Simulation summary

- ordered GeSe1.5S0.5 in C2: r2SCAN+D3(BJ) computed band gap 1.83 eV